Computed values

Compound; Space group; Case; Method; Density of states within about 0.4 eV of the Fermi energy [states/eV per atom]
As1 Cu1 Pd2; Fm-3m; neutral antisite copper on the arsenic sublattice, cell size N_atoms = 32; DFT (PBEsol); 0.459